DFT results

reaction Ir(C2H4)2Cp(g) + 9/2 N2H4(g) → Ir(s) + 9 HCN(g) + 11 H2(g) by ωB97M(2) with measured sublimation enthalpies (remark: the same calculation in ωB97M-V missed its lab check) => ΔH_rxn(298 K) 6.56 eV